We ran MACE-MPA-0 (machine-learned potential) on trigonal Cd2Se5Sn4Te [P3m1, no. 156] and found that its wavenumber of the lowest-lying optical phonon at the Brillouin zone centre (negative if imaginary) is 23.96 1/cm. When trigonal Ga2STe3Tl2 [P3m1, no. 156] is calculated with r²SCAN+D3(BJ), the wavenumber of the lowest-lying optical phonon at the Brillouin zone centre (negative if imaginary) is 15.48 1/cm.